Computed values

Q: What does r2SCAN give for BaBi2Mo4O16 (C2/c) (at 300 K)?
A: The frequency at 50% cumulative lattice thermal conductivity is 37 cm^-1 and the frequency at 90% cumulative lattice thermal conductivity is 272 cm^-1.

Task: estimate the r2SCAN+rVV10 and r2SCAN result for Mg3TeSe2 (Cc).
Answer: position of the strongest Raman peak 276 cm^-1, percentage contribution of the strongest mode to the total integrated Raman intensity 23, Raman efficiency of the strongest peak 34 ×10⁻⁹ per cm per sr, sum of the scattering efficiencies of all Raman lines 140 ×10⁻⁹ per cm per sr and directionally averaged high-frequency permittivity 4.54